Relaxed structures from a DFT study of Si on Sb's site at the Ga core of the 30° Shockley partial in GaSb (F-43m)

They can include metastable forms and reference structures, such as a clean host or a free molecule. Learned potentials proposed many of the starting structures, and made any amorphous part.

The defect in the dipole's cell (Ga288Sb287Si, charge -1), relaxed in r2SCAN:
576
Lattice="23.1983 -21.2788 1.0439 21.9976 21.2788 -0.9209 0 0 17.3492" pbc="T T T"
Sb 13.517 10.185 -0.389
Ga 31.082 11.06 -0.31
Sb 18.609 6.639 -0.197
Sb 26.138 6.62 -0.162
Ga 21.121 7.511 -0.162
Ga 28.637 7.494 -0.215
Sb 28.598 10.148 -0.224
Sb 21.09 10.167 -0.176
Ga 23.598 11.045 -0.17
Ga 16.044 11.059 -0.249
Sb 16.07 13.723 -0.221
Ga 26.096 14.586 -0.163
Sb 23.715 3.083 -0.077
Ga 18.676 3.985 -0.126
Ga 26.212 3.966 -0.103
Sb 23.595 13.702 -0.132
Ga 18.594 14.6 -0.144
Sb 26.121 17.243 -0.084
Sb 18.657 17.257 -0.056
Ga 21.179 18.155 -0.026
Ga 23.831 0.43 0.052
Ga 16.463 0.451 0.059
Sb 14.02 -0.481 0.15
Ga 14.037 -3.145 0.306
Ga 29.066 -3.091 0.263
Sb 31.692 -7.497 0.432
Sb 34.229 -3.868 0.43
Ga 11.611 -6.83 0.504
Ga 34.21 -6.551 0.533
Sb 11.629 -4.216 0.51
Sb 9.08 -7.586 0.642
Ga 6.609 -3.132 0.774
Ga 36.77 -3.004 0.926
Sb 6.65 -0.452 0.935
Ga 4.213 0.481 1.047
Sb 44.593 -0.457 1.182
Ga 42.116 0.447 1.245
Sb 4.563 3.123 1.306
Sb 36.904 -0.359 1.395
Ga 7.119 3.991 1.375
Sb 7.178 6.653 1.478
Ga 37.108 3.989 1.645
Sb 37.336 6.642 1.663
Ga 9.715 7.505 1.691
Sb 12.361 3.047 1.832
Si 34.841 3.222 1.843
Ga 32.383 7.554 1.797
Sb 32.344 10.194 1.828
Ga 12.256 11.105 1.752
Ga 14.868 3.979 1.949
Sb 14.813 6.639 1.862
Sb 29.903 6.623 1.938
Sb 17.313 10.179 1.934
Sb 10.368 -0.674 2.005
Ga 29.965 3.961 2.007
Sb 22.379 6.624 2.016
Ga 17.332 7.52 1.956
Ga 24.884 7.5 2.008
Sb 24.847 10.155 1.995
Ga 27.348 11.032 1.952
Ga 19.831 11.055 1.99
Sb 19.842 13.713 2.028
Sb 27.335 13.685 1.986
Ga 22.353 14.596 2.048
Sb 32.565 -0.396 2.134
Sb 19.946 3.092 2.067
Sb 27.472 3.087 2.069
Ga 22.45 3.97 2.079
Sb 22.402 17.254 2.136
Ga 24.909 18.151 2.114
Sb 25.133 -0.455 2.211
Ga 20.099 0.443 2.242
Ga 27.626 0.434 2.168
Ga 22.754 -17.268 2.35
Sb 17.611 -0.449 2.289
Ga 12.736 0.439 2.263
Sb 20.252 -18.166 2.383
Sb 22.827 -14.612 2.431
Ga 25.337 -13.725 2.442
Ga 22.825 -6.644 2.44
Sb 22.769 -3.989 2.37
Ga 17.754 -3.103 2.396
Ga 25.272 -3.106 2.373
Ga 17.818 -13.732 2.498
Sb 17.843 -11.076 2.524
Sb 25.366 -11.065 2.473
Ga 20.338 -10.186 2.475
Ga 27.882 -10.181 2.519
Sb 20.324 -7.53 2.457
Sb 27.88 -7.521 2.492
Ga 15.313 -6.664 2.538
Sb 15.273 -4.008 2.483
Sb 30.366 -3.962 2.473
Ga 32.877 -3.016 2.525
Ga 30.397 -6.623 2.573
Ga 10.338 -3.264 2.617
Ga 34.802 0.918 2.56
Sb 32.941 -11.093 2.684
Ga 12.85 -10.226 2.664
Sb 12.835 -7.582 2.696
Sb 35.477 -7.494 2.737
Ga 7.829 -6.718 2.829
Sb 7.843 -4.073 2.888
Ga 38.009 -6.641 2.978
Ga 8.111 0.454 2.994
Sb 38.061 -3.98 3.063
Ga 40.609 -3.119 3.165
Sb 3.048 -0.459 3.22
Ga 0.574 0.455 3.286
Sb 40.873 -0.466 3.395
Ga 38.406 0.411 3.49
Sb 8.431 3.07 3.53
Sb 38.505 3.099 3.707
Ga 33.736 4.118 3.805
Ga 36.103 7.55 3.835
Ga 10.998 3.888 3.923
Sb 10.995 6.579 3.893
Sb 13.518 10.185 3.949
Sb 33.596 6.735 3.971
Ga 13.516 7.506 4.004
Ga 31.101 11.047 4.022
Sb 31.269 3.108 4.144
Sb 18.602 6.632 4.142
Ga 28.648 7.508 4.107
Sb 28.604 10.161 4.11
Ga 16.041 11.068 4.089
Sb 16.059 13.734 4.12
Sb 16.153 3.092 4.162
Ga 18.67 3.975 4.216
Ga 26.214 3.966 4.231
Sb 26.15 6.622 4.172
Ga 21.115 7.508 4.177
Sb 21.09 10.166 4.16
Ga 23.599 11.047 4.167
Sb 23.606 13.706 4.203
Ga 18.584 14.601 4.199
Ga 26.111 14.592 4.173
Sb 26.158 17.253 4.25
Ga 31.289 0.431 4.3
Sb 23.72 3.087 4.258
Sb 18.637 17.259 4.293
Ga 21.157 18.154 4.318
Sb 21.396 -0.45 4.397
Sb 28.82 -0.448 4.388
Ga 16.295 0.447 4.428
Ga 23.883 0.436 4.373
Sb 23.992 -18.16 4.511
Ga 26.514 -17.261 4.526
Ga 21.51 -3.102 4.529
Sb 13.793 -0.475 4.545
Ga 18.991 -17.278 4.565
Sb 19.074 -14.619 4.644
Sb 26.591 -14.604 4.614
Ga 21.571 -13.728 4.608
Sb 21.594 -11.07 4.639
Ga 24.1 -10.184 4.637
Sb 24.088 -7.527 4.618
Ga 19.074 -6.646 4.627
Ga 26.598 -6.646 4.645
Sb 19.019 -3.993 4.562
Sb 26.548 -3.992 4.564
Ga 14.01 -3.126 4.647
Ga 29.056 -3.091 4.603
Ga 29.115 -13.722 4.68
Sb 29.155 -11.057 4.702
Ga 16.6 -10.186 4.701
Sb 16.582 -7.536 4.691
Sb 14.119 -11.094 4.797
Ga 31.68 -10.171 4.824
Sb 31.698 -7.495 4.767
Ga 11.549 -6.654 4.85
Sb 34.249 -3.87 4.762
Ga 34.219 -6.553 4.865
Sb 11.524 -3.983 4.863
Sb 9.075 -7.581 4.98
Ga 6.67 -3.145 5.106
Ga 34.895 0.733 5.085
Ga 36.817 -3.064 5.239
Sb 6.916 -0.477 5.212
Ga 4.415 0.453 5.338
Sb 44.503 -0.457 5.552
Ga 42.021 0.449 5.628
Sb 4.591 3.112 5.632
Sb 37.162 -0.448 5.67
Ga 7.134 3.983 5.694
Sb 7.189 6.648 5.803
Ga 37.333 4.046 5.912
Sb 34.855 3.221 6.03
Sb 37.358 6.689 5.985
Ga 9.721 7.504 6.021
Ga 12.256 11.106 6.089
Sb 12.322 3.028 6.189
Sb 14.8 6.622 6.205
Ga 32.37 7.552 6.168
Sb 32.346 10.194 6.183
Ga 14.848 3.955 6.294
Ga 29.973 3.977 6.285
Sb 29.89 6.633 6.275
Ga 17.323 7.51 6.294
Ga 24.887 7.499 6.338
Sb 17.31 10.172 6.267
Sb 24.847 10.153 6.331
Ga 19.829 11.048 6.326
Ga 27.347 11.027 6.291
Sb 27.329 13.679 6.331
Sb 32.767 -0.359 6.397
Sb 19.953 3.093 6.403
Sb 27.48 3.089 6.401
Ga 22.455 3.971 6.415
Sb 22.383 6.625 6.351
Sb 19.846 13.706 6.36
Ga 22.357 14.594 6.379
Ga 24.918 18.156 6.437
Ga 20.126 0.443 6.538
Ga 27.585 0.436 6.546
Sb 22.411 17.253 6.461
Sb 17.646 -0.454 6.559
Sb 25.104 -0.455 6.576
Sb 20.231 -18.165 6.72
Ga 22.741 -17.267 6.69
Sb 22.769 -3.988 6.712
Ga 17.757 -3.107 6.719
Ga 25.271 -3.106 6.713
Sb 22.82 -14.61 6.77
Ga 17.845 -13.711 6.827
Ga 25.33 -13.717 6.781
Sb 25.366 -11.059 6.81
Ga 20.347 -10.178 6.814
Sb 20.326 -7.524 6.8
Sb 27.887 -7.514 6.828
Ga 22.826 -6.642 6.781
Sb 15.277 -4.013 6.803
Sb 30.381 -3.95 6.803
Ga 32.894 -2.992 6.842
Ga 12.568 0.422 6.764
Sb 17.852 -11.06 6.862
Ga 27.883 -10.175 6.859
Ga 15.32 -6.668 6.862
Ga 30.407 -6.614 6.906
Sb 32.943 -11.094 7.019
Ga 12.851 -10.23 6.963
Sb 12.839 -7.588 6.96
Sb 35.472 -7.494 7.078
Ga 10.308 -3.26 7.142
Ga 7.823 -6.73 7.173
Ga 38.002 -6.64 7.331
Sb 7.819 -4.088 7.262
Sb 38.043 -3.977 7.433
Ga 40.587 -3.11 7.516
Sb 3.104 -0.451 7.48
Ga 7.938 0.479 7.501
Ga 0.625 0.456 7.561
Sb 10.291 -0.667 7.754
Sb 40.756 -0.448 7.792
Ga 38.263 0.484 7.926
Sb 8.391 3.092 7.887
Sb 38.5 3.142 8.084
Sb 10.984 6.585 8.235
Ga 36.113 7.556 8.178
Ga 10.975 3.899 8.273
Ga 33.66 4.003 8.278
Sb 33.629 6.66 8.306
Ga 13.509 7.507 8.342
Sb 13.517 10.185 8.285
Sb 28.599 10.149 8.449
Ga 16.044 11.058 8.425
Ga 31.084 11.053 8.36
Ga 31.421 0.477 8.543
Sb 16.173 3.089 8.497
Sb 31.189 3.121 8.481
Ga 18.677 3.985 8.55
Sb 18.609 6.639 8.478
Sb 26.138 6.62 8.511
Ga 21.122 7.511 8.513
Ga 28.636 7.496 8.451
Sb 21.09 10.167 8.499
Ga 23.599 11.044 8.505
Sb 16.07 13.722 8.453
Sb 23.595 13.702 8.543
Ga 18.594 14.599 8.53
Ga 26.096 14.585 8.512
Sb 23.721 3.084 8.595
Ga 26.219 3.967 8.564
Sb 26.121 17.242 8.591
Sb 18.657 17.256 8.617
Ga 21.18 18.154 8.648
Sb 21.344 -0.449 8.747
Sb 28.923 -0.442 8.687
Ga 23.835 0.431 8.725
Ga 16.463 0.451 8.733
Sb 24.003 -18.161 8.837
Sb 14.02 -0.481 8.825
Ga 19.007 -17.273 8.916
Ga 26.524 -17.264 8.851
Sb 26.596 -14.606 8.942
Ga 21.573 -13.726 8.949
Sb 19.004 -3.988 8.901
Sb 26.558 -3.983 8.9
Ga 21.498 -3.102 8.867
Ga 29.07 -3.091 8.935
Sb 19.072 -14.613 8.985
Ga 29.122 -13.733 9.01
Sb 21.599 -11.068 8.978
Sb 29.156 -11.066 9.037
Ga 16.591 -10.189 9.04
Ga 24.104 -10.181 8.977
Sb 16.566 -7.536 9.032
Sb 24.096 -7.524 8.955
Ga 19.06 -6.644 8.967
Ga 26.606 -6.64 8.98
Ga 14.037 -3.145 8.98
Sb 14.096 -11.071 9.134
Sb 31.692 -7.498 9.105
Sb 34.226 -3.87 9.101
Ga 31.679 -10.176 9.16
Ga 11.612 -6.832 9.178
Ga 34.21 -6.554 9.206
Sb 11.629 -4.217 9.186
Sb 9.082 -7.591 9.317
Ga 6.61 -3.134 9.45
Ga 36.773 -3.029 9.601
Sb 6.649 -0.454 9.61
Ga 4.212 0.48 9.721
Sb 44.592 -0.458 9.855
Ga 42.114 0.445 9.916
Sb 4.561 3.122 9.981
Sb 36.93 -0.386 10.076
Ga 7.117 3.991 10.05
Sb 7.177 6.652 10.153
Ga 37.315 4.048 10.301
Sb 37.351 6.688 10.336
Ga 9.714 7.504 10.366
Ga 12.256 11.103 10.426
Sb 12.361 3.046 10.506
Sb 34.828 3.222 10.505
Sb 14.813 6.638 10.537
Ga 32.372 7.554 10.478
Sb 32.345 10.195 10.506
Ga 14.868 3.978 10.623
Sb 29.895 6.629 10.613
Ga 17.332 7.52 10.631
Sb 17.313 10.179 10.608
Ga 27.349 11.031 10.628
Sb 10.367 -0.675 10.681
Sb 19.95 3.093 10.742
Sb 27.474 3.087 10.742
Ga 29.963 3.973 10.679
Sb 22.381 6.624 10.691
Ga 24.885 7.5 10.682
Sb 24.848 10.154 10.67
Ga 19.83 11.054 10.664
Sb 19.841 13.712 10.702
Sb 27.335 13.683 10.661
Ga 22.353 14.596 10.722
Sb 32.523 -0.432 10.806
Ga 27.633 0.433 10.841
Ga 22.456 3.97 10.753
Sb 22.402 17.253 10.81
Ga 24.908 18.151 10.788
Sb 25.138 -0.453 10.885
Ga 12.735 0.438 10.938
Ga 20.1 0.443 10.916
Ga 22.758 -17.268 11.024
Sb 22.771 -3.986 11.044
Ga 25.275 -3.105 11.048
Sb 17.612 -0.449 10.963
Sb 20.256 -18.168 11.058
Sb 22.827 -14.612 11.106
Ga 25.337 -13.726 11.116
Sb 25.365 -11.067 11.148
Ga 20.347 -10.179 11.149
Sb 20.328 -7.525 11.131
Ga 22.829 -6.641 11.114
Sb 30.355 -3.975 11.149
Ga 17.755 -3.103 11.07
Ga 17.844 -13.714 11.172
Sb 17.85 -11.063 11.198
Ga 27.88 -10.185 11.193
Sb 27.876 -7.526 11.166
Ga 15.314 -6.664 11.213
Ga 30.392 -6.634 11.248
Sb 15.274 -4.009 11.158
Ga 32.866 -3.047 11.201
Ga 12.853 -10.229 11.339
Ga 10.338 -3.265 11.292
Ga 34.812 0.711 11.346
Sb 32.94 -11.094 11.358
Sb 12.836 -7.585 11.371
Sb 35.476 -7.496 11.412
Ga 7.831 -6.723 11.505
Sb 7.844 -4.077 11.564
Ga 38.01 -6.648 11.655
Sb 38.063 -3.988 11.743
Ga 8.111 0.453 11.669
Ga 40.613 -3.125 11.84
Sb 3.048 -0.459 11.894
Ga 0.573 0.455 11.96
Sb 40.886 -0.471 12.072
Ga 38.418 0.394 12.175
Sb 8.431 3.07 12.204
Sb 38.532 3.084 12.417
Ga 36.115 7.547 12.532
Ga 10.998 3.887 12.598
Sb 10.994 6.578 12.568
Sb 13.517 10.184 12.624
Ga 33.64 4.157 12.691
Sb 33.593 6.767 12.664
Ga 13.515 7.505 12.679
Ga 31.103 11.04 12.706
Sb 16.154 3.092 12.836
Sb 31.216 3.089 12.838
Sb 18.602 6.631 12.816
Sb 26.15 6.621 12.848
Ga 28.647 7.508 12.791
Sb 21.09 10.165 12.835
Sb 28.604 10.161 12.787
Ga 23.599 11.047 12.842
Ga 16.041 11.066 12.765
Sb 16.059 13.732 12.797
Ga 26.111 14.591 12.848
Sb 23.725 3.087 12.934
Ga 18.671 3.975 12.89
Ga 26.222 3.965 12.911
Ga 21.116 7.508 12.851
Sb 23.606 13.705 12.877
Ga 18.585 14.6 12.875
Sb 26.158 17.252 12.924
Ga 23.885 0.436 13.047
Ga 31.286 0.409 12.991
Sb 18.638 17.257 12.971
Ga 21.157 18.153 12.993
Sb 28.812 -0.454 13.068
Sb 21.397 -0.449 13.07
Ga 16.295 0.446 13.102
Sb 23.989 -18.16 13.189
Ga 19.013 -17.277 13.249
Ga 26.512 -17.262 13.202
Sb 19.019 -3.993 13.236
Sb 26.544 -3.994 13.24
Ga 21.51 -3.102 13.203
Sb 13.793 -0.476 13.219
Sb 19.076 -14.618 13.323
Sb 26.59 -14.605 13.289
Ga 21.574 -13.728 13.284
Sb 21.595 -11.069 13.315
Ga 24.1 -10.184 13.313
Sb 24.087 -7.528 13.293
Ga 19.074 -6.646 13.302
Ga 26.597 -6.649 13.32
Ga 14.01 -3.127 13.322
Ga 29.052 -3.098 13.282
Ga 29.114 -13.723 13.355
Sb 29.154 -11.059 13.377
Ga 16.602 -10.187 13.379
Sb 16.582 -7.537 13.367
Sb 31.697 -7.498 13.442
Sb 34.246 -3.875 13.44
Sb 14.119 -11.096 13.475
Ga 31.68 -10.174 13.499
Ga 11.549 -6.657 13.526
Ga 34.219 -6.558 13.541
Sb 11.524 -3.985 13.538
Sb 9.076 -7.586 13.657
Ga 6.67 -3.145 13.779
Ga 36.817 -3.071 13.918
Sb 6.916 -0.477 13.886
Ga 34.906 0.721 13.86
Ga 4.415 0.453 14.012
Sb 44.507 -0.457 14.227
Ga 42.028 0.45 14.308
Sb 4.591 3.111 14.307
Sb 37.185 -0.458 14.366
Ga 7.134 3.983 14.368
Sb 7.189 6.648 14.478
Ga 37.331 4.037 14.611
Sb 37.355 6.681 14.681
Ga 9.721 7.504 14.696
Sb 34.858 3.199 14.809
Ga 12.255 11.106 14.764
Sb 12.322 3.028 14.863
Sb 14.8 6.622 14.879
Ga 32.374 7.544 14.885
Sb 17.31 10.171 14.942
Sb 32.346 10.188 14.871
Ga 14.849 3.955 14.968
Ga 29.971 3.975 15.003
Sb 22.383 6.624 15.025
Sb 29.89 6.631 14.956
Ga 17.323 7.509 14.968
Ga 24.887 7.499 15.015
Sb 24.846 10.153 15.006
Ga 19.829 11.047 15
Ga 27.346 11.027 14.968
Sb 19.846 13.706 15.035
Sb 27.329 13.678 15.005
Sb 32.752 -0.37 15.097
Sb 19.953 3.092 15.077
Sb 27.477 3.087 15.089
Ga 22.455 3.97 15.09
Ga 22.357 14.594 15.054
Sb 22.411 17.252 15.136
Ga 24.918 18.156 15.111
Sb 17.645 -0.455 15.234
Ga 20.126 0.443 15.212
Ga 27.579 0.434 15.228
Sb 25.099 -0.457 15.252
Sb 20.229 -18.164 15.412
Ga 22.739 -17.268 15.371
Sb 22.82 -14.611 15.447
Sb 22.766 -3.99 15.388
Ga 17.756 -3.108 15.394
Ga 25.268 -3.108 15.389
Ga 12.568 0.423 15.438
Ga 17.842 -13.716 15.508
Ga 25.33 -13.718 15.457
Sb 17.85 -11.064 15.539
Sb 25.365 -11.06 15.485
Ga 20.345 -10.181 15.49
Ga 27.883 -10.176 15.534
Sb 20.324 -7.526 15.476
Sb 27.886 -7.516 15.503
Ga 15.319 -6.669 15.538
Ga 22.824 -6.644 15.457
Sb 15.276 -4.014 15.478
Sb 30.378 -3.954 15.481
Ga 32.892 -3.004 15.524
Ga 12.85 -10.233 15.644
Sb 12.839 -7.591 15.636
Ga 30.405 -6.618 15.581
Sb 32.943 -11.095 15.695
Sb 35.472 -7.494 15.755
Ga 7.822 -6.729 15.848
Ga 10.308 -3.26 15.816
Sb 7.819 -4.088 15.936
Ga 38.002 -6.639 16.007
Sb 38.041 -3.976 16.114
Ga 40.586 -3.109 16.192
Sb 3.105 -0.451 16.155
Ga 0.627 0.456 16.238
Ga 7.938 0.48 16.175
Sb 10.29 -0.667 16.428
Sb 40.763 -0.447 16.468
Ga 38.278 0.494 16.625
Sb 8.392 3.092 16.561
Sb 38.466 3.15 16.806
Ga 10.976 3.899 16.947
Sb 10.984 6.585 16.909
Ga 36.096 7.549 16.876
Sb 33.634 6.6 16.998
Ga 13.51 7.507 17.017
Ga 31.407 0.483 17.247
Sb 16.172 3.089 17.171
Sb 31.224 3.125 17.176
Ga 33.752 3.917 17.174
Sb 21.34 -0.451 17.422
Sb 28.915 -0.445 17.364
Sb 24.004 -18.161 17.515
Ga 26.525 -17.263 17.526
Ga 21.496 -3.104 17.542
Ga 18.977 -17.276 17.604
Sb 26.596 -14.606 17.617
Ga 21.567 -13.729 17.625
Sb 24.094 -7.526 17.63
Ga 19.058 -6.646 17.642
Sb 19.002 -3.99 17.576
Sb 26.555 -3.986 17.576
Sb 19.068 -14.617 17.666
Ga 29.122 -13.732 17.685
Sb 21.597 -11.07 17.654
Sb 29.156 -11.065 17.712
Ga 16.587 -10.193 17.718
Ga 24.102 -10.182 17.652
Sb 16.565 -7.539 17.708
Ga 26.605 -6.641 17.656
Sb 14.094 -11.077 17.812
Ga 31.679 -10.174 17.835
